DFT results

1. SiO₂(101) (α-cristobalite, 4.9 single silanols/nm²), band of the Si-O stretch of OH bonded to Si (mixed with the motion of the slab's own bonds; the lower in wavenumber of 2 such; one mode per cell) at the reacting site after the step O-H* + Mo(NtBu)2(NMe2)2 → O-Mo(NtBu)2(NMe2)* + HNMe2, 1.6 nm² cell: rev-vdW-DF2 (remark: the product may have lower forms) mean length of the stretching bonds 1.646 Å
2. otherwise clean Si(001)-2×1, band of the antisymmetric Si-H stretch of SiH2 bonded to Ge and Si (one mode per cell) at the reacting site before the step SiH2* → SiH* + H* (bridging neighbouring atoms of two dimers in one row (Si and Ge)), 2.4 nm² cell: r²SCAN+rVV10 mean length of the stretching bonds 1.490 Å, Cartesian force constant between the bond's two atoms (along the bond) 16.3 eV/Å²
3. β-Si₃N₄(0001) functionalized with NH₂ at 6.0/nm² and NH at 6.0/nm², band of the symmetric Hf-O stretch of O bonded to C and Hf (one mode per cell) at the reacting site after the step N-H* + Hf(OMe)4 → N-Hf(OMe)3* + MeOH, 1.5 nm² cell: r²SCAN+rVV10 (remark: the product may have lower forms) mean length of the stretching bonds 2.011 Å, Cartesian force constant between the bond's two atoms (along the bond) 13.1 eV/Å²